DFT results

compound & system & theory & remark & transition-state destabilisation relative to the clean surface, both energies referenced to the gas (positive = less stable) [eV] \\
\hline
the reaction Ru(Me-amd)2(CO)2* → Ru(CH3NC(CH3)NCH2)(Me-amd)(CO)2* + H* on Ru(10-15) precovered with 5.9 Al per nm² & 1.69 nm² cell, Me-amd: N,N'-dimethylacetamidinate & rev-vdW-DF2 & this method missed its lab check on clean surfaces' barriers; it binds differently on the clean surface & 1.52 \\
the reaction Rh(MeCp)(chd)* + O* → Rh(cyclo[CH2CHCHCHCHCH])(MeCp)* + OH* on Rh(111) precovered with 7.6 O per nm² & 1.57 nm² cell, chd: 1,3-cyclohexadiene & RPBE//rev-vdW-DF2 & the layer has a lower arrangement that the search missed; the layer rearranges into a higher form than its reference, and a lower one may exist; the search may have missed a lower arrangement of the layer; it binds differently on the clean surface; the clean surface's cell may differ in width & -0.09 \\
dissociation of adsorbed CH$_3$CH(CH$_3$)OH into adsorbed CH$_3$CH(CH$_3$)O and H on Cl-precovered Mo(110) (8.0 Cl atoms per nm²) & 1.12 nm² surface supercell & RPBE//rev-vdW-DF2 & - & 1.42 \\
reaction Ir(C2H4)2(Cp)* → Ir(C2H4)(Cp)* + C2H4* on Ir(111) precovered with 1.9 (Cp) per nm² & 1.61 nm² surface supercell & rev-vdW-DF2 & this method missed its lab check on clean surfaces' barriers; the layer has a lower arrangement that the search missed; the barrier may be too high, as the path starts above the reactants' lowest state; it binds differently on the clean surface; the clean surface's value is doubtful & 0.23 \\